| Compound | Space group | System | observed | Theory | Remark | Formation energy from the elements [eV per atom] |
|---|---|---|---|---|---|---|
| monoclinic ordered Hf₀.₅Zr₀.₅Ir₃Ge₄ | Cm, monoclinic | - | - | r2SCAN | - | -0.41 |
| monoclinic Al₂Mo₂V₃Nb | C2, monoclinic | - | - | BEEF-vdW | - | -0.19 |
| monoclinic Nb₂Ta₂Ti | C2/m, monoclinic | - | - | HSE06 | doubtful: it includes the strain energy of another functional's geometry | 0.03 |
| trigonal AlSc₄YN₆ | P3m1, trigonal | - | - | PET-MAD-S 1.6 (machine-learned potential) | - | -1.98 |
| hexagonal Sn₃Cu₂ | P6₃/mmc, hexagonal | - | - | r²SCAN+rVV10 | doubtful: it includes the strain energy of another functional's geometry | 0.03 |
| cubic ZnO₂ | Pa3̄, cubic | - | formation enthalpy -300 kJ/mol, or -1.04 eV/atom | r2SCAN | - | -0.93 |
| ullmannite-type IrSbSe | - | - | - | LDA | doubtful: it includes the strain energy of another functional's geometry | -0.49 |
| tetragonal TlNa₂PO₄ | I4̄2m, tetragonal | - | - | PBEsol+D3(BJ) | doubtful: it includes the strain energy of another functional's geometry | -2.03 |
| trigonal Cs₂SeO₃ | P3̄m1, trigonal | - | - | r2SCAN | - | -1.62 |
| tetragonal Cd₃BeTe₄ | I4̄2m, tetragonal | - | - | r2SCAN | - | -0.52 |
| tetragonal Cs₅HF₄ | I4/m, tetragonal | - | - | PBEsol+D3(BJ) | doubtful: it includes the strain energy of another functional's geometry | -2.43 |
| Ba3Sr3Sn2PbGe3 | C2 | - | - | PBEsol | - | -0.66 |
| orthorhombic PtVB | Cmcm, orthorhombic | - | - | HSE06 | doubtful: it includes the strain energy of another functional's geometry | -0.72 |
| Cu4In2SnBi | Pmm2 | - | - | r2SCAN | - | 0.02 |
| orthorhombic Ru₃Zr₂HfGe₂Si | Amm2, orthorhombic | - | - | HSE06 | - | -1.03 |
| tetragonal Zn₃SSe₂ | I4̄m2, tetragonal | - | - | r2SCAN | - | -0.89 |
| Hf2TiPtS8 | P2/m | - | - | rev-vdW-DF2 | - | -1.30 |
| tetragonal ordered GaP₀.₇₅Sb₀.₂₅ | I4̄2m, tetragonal | - | - | MACE-MPA-0 (machine-learned potential) | - | -0.34 |
| SnPt2O6 | C2/m | sheet, 1 layer | - | rVV10 | - | -0.86 |
| tetragonal AlFeGe | P4₂/mmc, tetragonal | - | - | HSE06 | - | 0.28 |
| orthorhombic InAl₂Ga₆Ag₃La₃ | F222, orthorhombic | - | - | PBEsol | - | -0.54 |
| monoclinic ZnAgCuSiSe₂Te₂ | C2, monoclinic | - | - | PBEsol | - | -0.21 |
| MgZnHfO4 | Cm | - | - | PBEsol | - | -2.65 |
| tetragonal Cu₄NiPt₄ | I4/mmm, tetragonal | - | - | HSE06 | doubtful: it includes the strain energy of another functional's geometry | -0.10 |
| trigonal Zr₂YN₃ | P3̄m1, trigonal | - | - | r²SCAN-L | doubtful: it includes the strain energy of another functional's geometry | -1.91 |
| monoclinic AgYSe₂ | P2/m, monoclinic | - | - | PET-OMat-S (machine-learned potential) | - | -1.23 |
| CaMgRu2O6 | P312 | - | - | PBEsol | not the ground state | -1.74 |
| orthorhombic CrRuP₂ | Pmc2₁, orthorhombic | - | - | r2SCAN | - | -0.50 |
| Hf2CN | I41/amd | - | - | rMS-RPBEl | doubtful: it includes the strain energy of another functional's geometry | -1.39 |
| orthorhombic B₁₀N₈AsP | C222, orthorhombic | - | - | SCAN | doubtful: it includes the strain energy of another functional's geometry | -0.76 |
| tetragonal Al₅CuIr₄ | P4/mmm, tetragonal | - | - | HSE06 | doubtful: it includes the strain energy of another functional's geometry | -0.98 |
| monoclinic Bi₃In₂Ca₂ | C2/m, monoclinic | - | - | r²SCAN+D3(BJ)+SOC | doubtful: it includes the strain energy of another functional's geometry | -0.50 |